DFT results

transition-state theory on optB88-vdW//r2SCAN+rVV10 (no better than guessing on published processes) predicts that the initial uptake of MoCl5 after the inhibitor aniline (100 Pa; a full layer wherever it stays) on bare Ru(0001) surface relative to amorphous SiO<sub>2</sub> with 4.1 OH nm⁻² (precursor partial pressure 10 Pa) (remark: r2SCAN+rVV10 missed its lab check on sticking probabilities; first steps on ideal surfaces, not a film's selectivity; one patch of a glass that a learned potential made; the slab has a lower form; this approach missed its lab check on selectivity; uptake on Ru(0001) may be too high; uptake on SiO2 may be too low) has a log10 of the uptake rate on Ru(0001) over that on SiO2 (250 °C) of 0.0, a log10 of the uptake rate on Ru(0001) over that on SiO2 (400 °C) of 0.4 and a log10 of the uptake rate on Ru(0001) over that on SiO2 (550 °C) of 1.0.